First-principles data

Compound	Symmetry	Method	Vzz at the K nucleus [×10²¹ V/m²]	Potassium electric field gradient (EFG) asymmetry parameter	Magnitude of e²qQ/h at the K site [MHz]	Highest K NQR frequency [MHz]	Vzz at the Sr nucleus [×10²¹ V/m²]	Strontium electric field gradient (EFG) asymmetry parameter
KSr₂TaO₅	Immm, #71	r²SCAN	3.14	0.03	4.58	2.29	6.28	0.52